First-principles data

crystal; functional; remark; theoretical optical bandgap at the G0W0/BSE level [eV]
uzonite (As4S5); G0W0 with the Bethe-Salpeter equation (from r2SCAN); estimated for the indirect exciton, with the direct one at 2.83 eV; 2.46